Computed values

According to r²SCAN, a free-standing 1.17 nm thick (001) film of TaAs [I41md] (8 atomic layers, unlike faces with the top one Ta-terminated, with 8.4 F atoms/nm² adsorbed in an ordered layer on the top face) has a F height above the topmost atom of the film of 1.87 Å and a shortest F(ads)–Ta interatomic distance of 1.87 Å.